compound; system; method; remark; result
normal Si-Si bond near the interface between SiO2 and Si0.5Ge0.5(001) strained to the Si lattice constant; 1.6 Å into the Si0.5Ge0.5 from interface 1, total charge 0, reaction: Si-Si + NH3 → Si-NH2 + H-Si; r2SCAN+rVV10 + transition-state theory with a kT/h prefactor; "one path at one site in one model; an end point may not be fully relaxed; the start differs between HSE06 and r2SCAN; not checked against measurements"; "common logarithm of the forward rate coefficient in s⁻¹, with zero-point correction, at 125 °C -15.5; common logarithm of the forward rate coefficient in s⁻¹, with zero-point correction, at 400 °C -3.7"
Ga dangling bond back-bonded to three As atoms near the Al2O3/In0.5Ga0.5As(110) interface; 1.2 Å into the In0.5Ga0.5As from interface 1, the upper (110) face of In0.5Ga0.5As against Al2O3, total charge 0, reaction: Ga• + H2 → Ga-H + H; r2SCAN + transition-state theory with a kT/h prefactor; "one path at one site in one model; the released atom ends up bonded, not free; not checked against measurements"; "common logarithm of the forward rate coefficient in s⁻¹, with zero-point correction, at 125 °C 7.1; common logarithm of the forward rate coefficient in s⁻¹, with zero-point correction, at 400 °C 9.7"
a regular Si-N bond near the interface of Si4O5N2 on Si(001); 0.9 Å into the Si from interface 1, total charge 0, reaction: Si-N + H2O → Si-OH + H-N; HISS + transition-state theory with a kT/h prefactor; "one path at one site in one model; the bonds that change differ from those named; not checked against measurements"; "common logarithm of the forward rate coefficient in s⁻¹, with zero-point correction, at 125 °C -37.3; common logarithm of the forward rate coefficient in s⁻¹, with zero-point correction, at 400 °C -16.5; log10(k_reverse [s⁻¹]) at 125 °C, incl. ZPE -19.1; log10(k_reverse [s⁻¹]) at 400 °C, incl. ZPE -5.8"
unsaturated bond on a Si atom bonded to three other Si atoms, close to the interface of HfSiO4 on Si(001); 0.5 Å into the Si from interface 2, the lower (001) face of Si against HfSiO4, total charge 0, reaction: Si• + HF → Si-F + H; r2SCAN+rVV10 + transition-state theory with a kT/h prefactor; "one path at one site in one model; the released atom ends up bonded, not free; not checked against measurements"; "common logarithm of the forward rate coefficient in s⁻¹, with zero-point correction, at 125 °C -2.8; common logarithm of the forward rate coefficient in s⁻¹, with zero-point correction, at 400 °C 3.8; log10(k_reverse [s⁻¹]) at 125 °C, incl. ZPE -7.4; log10(k_reverse [s⁻¹]) at 400 °C, incl. ZPE 1.2"
O vacancy in the near-interface region of SiO2 on polar-face Al0.25Ga0.75N; 3.0 Å into the amorphous SiO2 from interface 1, the metal face, (0001), of Al0.25Ga0.75N against SiO2, total charge 0, reaction: Si-Si + H2O → Si-OH + H-Si; r2SCAN+rVV10 + transition-state theory with a kT/h prefactor; "one path at one site in one model; may include a change elsewhere in the stack; not checked against measurements"; "common logarithm of the forward rate coefficient in s⁻¹, with zero-point correction, at 125 °C -28.1; common logarithm of the forward rate coefficient in s⁻¹, with zero-point correction, at 400 °C -11.1; log10(k_reverse [s⁻¹]) at 125 °C, incl. ZPE -21.0; log10(k_reverse [s⁻¹]) at 400 °C, incl. ZPE -6.9"
regular Si-Si bond near the SiO2/Si(001) interface (model 2); 1.9 Å into the Si from interface 1, total charge +1, reaction: Si-H-Si → Si-Si + H on a nearby anion; HSE06 + transition-state theory with a kT/h prefactor; "one path at one site in one model; not checked against measurements"; "common logarithm of the forward rate coefficient in s⁻¹, with zero-point correction, at 125 °C -4.8; common logarithm of the forward rate coefficient in s⁻¹, with zero-point correction, at 400 °C 2.7"
O vacancy defect near the interface of an amorphous Al2O3 film with a β-Ga2O3(-201) substrate; 1.0 Å into the amorphous Al2O3 from interface 2, total charge 0, reaction: the O vacancy + H2 → 2 H on its cations; r2SCAN+rVV10 + transition-state theory with a kT/h prefactor; "one path at one site in one model; not checked against measurements"; "common logarithm of the forward rate coefficient in s⁻¹, with zero-point correction, at 125 °C 2.5; common logarithm of the forward rate coefficient in s⁻¹, with zero-point correction, at 400 °C 7.0; log10(k_reverse [s⁻¹]) at 125 °C, incl. ZPE -21.0; log10(k_reverse [s⁻¹]) at 400 °C, incl. ZPE -6.9"
normal Si-O bond in the near-interface region of SiO2 on the polar faces of 4H-SiC; 1.7 Å into the amorphous SiO2 from interface 1, the Si face, (0001), of 4H-SiC against SiO2, total charge 0, reaction: among the atoms of Si-O + HF, a step that breaks F-H and forms Si-F and O-H; HSE06 + transition-state theory with a kT/h prefactor; "one path at one site in one model; a more direct path may be much lower; not checked against measurements"; "common logarithm of the forward rate coefficient in s⁻¹, with zero-point correction, at 125 °C -0.2; common logarithm of the forward rate coefficient in s⁻¹, with zero-point correction, at 400 °C 5.4"
arsenic dangling bond backed by two Ga atoms and one As atom, near an Al2O3/GaAs(001) (As-terminated) interface; 1.2 Å into the GaAs from interface 1, the upper As-terminated (001) face of GaAs against Al2O3, total charge 0, reaction: As-H → bare As + H on a nearby anion; r2SCAN + transition-state theory with a kT/h prefactor; "one path at one site in one model; not checked against measurements"; "common logarithm of the forward rate coefficient in s⁻¹, with zero-point correction, at 125 °C -5.7; common logarithm of the forward rate coefficient in s⁻¹, with zero-point correction, at 400 °C 2.1; log10(k_reverse [s⁻¹]) at 125 °C, incl. ZPE 1.8; log10(k_reverse [s⁻¹]) at 400 °C, incl. ZPE 6.6"
unsaturated bond on a Ga atom bonded to three N atoms, close to the interface of Si3N4 on the polar faces of Al0.25Ga0.75N; 0.6 Å into the Al0.25Ga0.75N from interface 1, the metal face, (0001), of Al0.25Ga0.75N against Si3N4, total charge 0, reaction: Ga-H → bare Ga + H on a nearby anion; HISS + transition-state theory with a kT/h prefactor; "one path at one site in one model; a route with other bond changes is lower; not checked against measurements"; "common logarithm of the forward rate coefficient in s⁻¹, with zero-point correction, at 125 °C -22.2; common logarithm of the forward rate coefficient in s⁻¹, with zero-point correction, at 400 °C -7.6"
Si DB with Si_2O backbonding near the Al2O3/Si(001) interface; 0.6 Å into the Si from interface 1, the upper (001) face of Si against Al2O3, total charge 0, reaction: Si-H + NH3 → Si-NH2 + H2; HISS + transition-state theory with a kT/h prefactor; "one path at one site in one model; the bonds that change differ from those named; not checked against measurements"; "common logarithm of the forward rate coefficient in s⁻¹, with zero-point correction, at 125 °C -1.2; common logarithm of the forward rate coefficient in s⁻¹, with zero-point correction, at 400 °C 4.8"
O-vacancy center near the dielectric/semiconductor interface of HfO2/SiO2/s-Si0.75Ge0.25(001) (strained to Si); 0.7 Å into the amorphous SiO2 from interface 1, the upper (001) face of Si0.75Ge0.25 against SiO2, total charge 0, reaction: Si-Si + H2O → Si-OH + H-Si; r2SCAN + transition-state theory with a kT/h prefactor; "one path at one site in one model; not checked against measurements"; "common logarithm of the forward rate coefficient in s⁻¹, with zero-point correction, at 125 °C 5.3; common logarithm of the forward rate coefficient in s⁻¹, with zero-point correction, at 400 °C 8.6; log10(k_reverse [s⁻¹]) at 125 °C, incl. ZPE -14.3; log10(k_reverse [s⁻¹]) at 400 °C, incl. ZPE -3.0"
an O vacancy near the interface of HfO2 on GaN(0001); 4.8 Å into the amorphous HfO2 from interface 1, the Ga face, (0001), of GaN against HfO2, total charge +1, reaction: H in the O vacancy → the vacancy + H on a nearby anion; HSE06 + transition-state theory with a kT/h prefactor; "one path at one site in one model; a higher saddle may be missing; not checked against measurements"; "common logarithm of the forward rate coefficient in s⁻¹, with zero-point correction, at 125 °C -20.3; common logarithm of the forward rate coefficient in s⁻¹, with zero-point correction, at 400 °C -6.5; log10(k_reverse [s⁻¹]) at 125 °C, incl. ZPE 6.7; log10(k_reverse [s⁻¹]) at 400 °C, incl. ZPE 9.5"
an O vacancy near the interface of monoclinic HfO2(001) on amorphous SiO2; 0.8 Å into the monoclinic HfO2 from interface 2, total charge +2, reaction: H in the O vacancy + H on a nearby anion → the vacancy + H2; HSE06 + transition-state theory with a kT/h prefactor; "one path at one site in one model; not checked against measurements"; "common logarithm of the forward rate coefficient in s⁻¹, with zero-point correction, at 125 °C -1.5; common logarithm of the forward rate coefficient in s⁻¹, with zero-point correction, at 400 °C 4.6"
unsaturated bond on a Ge atom bonded to three other Ge atoms, close to the interface of GeO2 on Ge(001); 0.9 Å into the Ge from interface 1, total charge 0, reaction: Ge-H + NH3 → Ge-NH2 + H2; r2SCAN + transition-state theory with a kT/h prefactor; "one path at one site in one model; a route with other bond changes is lower; an end point may not be fully relaxed; not checked against measurements"; "common logarithm of the forward rate coefficient in s⁻¹, with zero-point correction, at 125 °C -7.8; common logarithm of the forward rate coefficient in s⁻¹, with zero-point correction, at 400 °C 0.9; log10(k_reverse [s⁻¹]) at 125 °C, incl. ZPE -7.1; log10(k_reverse [s⁻¹]) at 400 °C, incl. ZPE 1.3"
unsaturated bond on a Ga atom bonded to three N atoms, close to the interface of SiO2 on the polar faces of GaN; 0.7 Å into the GaN from interface 1, the Ga face, (0001), of GaN against SiO2, total charge 0, reaction: Ga-H → bare Ga + H on a nearby anion; RPBE + transition-state theory with a kT/h prefactor; "one path at one site in one model; more than one step, with one saddle converged; not checked against measurements"; "common logarithm of the forward rate coefficient in s⁻¹, with zero-point correction, at 125 °C -15.4; common logarithm of the forward rate coefficient in s⁻¹, with zero-point correction, at 400 °C -3.6; log10(k_reverse [s⁻¹]) at 125 °C, incl. ZPE 7.8; log10(k_reverse [s⁻¹]) at 400 °C, incl. ZPE 10.1"